Computed values

SrLuCuS3 (#63), antisite Lu on the Cu sublattice (LuCu) | r2SCAN with HSE06 band edges (remark: further charges may be stable) | (2+/+) CTL above the VBM: 2.12 eV | (2+/+) CTL below the CBM: 0.15 eV | (+/0) CTL above the VBM: 2.23 eV | (+/0) CTL below the CBM: 0.04 eV